HfSc₄Mg₃ (space group P4/mmm) / DFT-PBEsol / volume: 22.7 A^3/atom
(110)-oriented AuCa₂Sr surface (space group P4mm), 5.3 Å slab / DFT-PBEsol / WF: 2.66 eV
Ti₂ScBa₃O₉ (space group P3̄m1), tin substituting for titanium (SnTi), substitution level 1/4 / DFT-r2SCAN (remark: doubtful) / electronic DOS in a window of about ±0.4 eV centered on the Fermi energy: 0.494 states/eV per atom / spin polarisation of the electronic states near the Fermi level: -39.22 % / total spin magnetic moment of the cell: 1.943 μB
Zn₅Pd₄Rh (space group P4/mmm) / r2SCAN+SOC / electronic DOS in a window of about ±0.4 eV centered on the Fermi energy: 0.263 states/eV per atom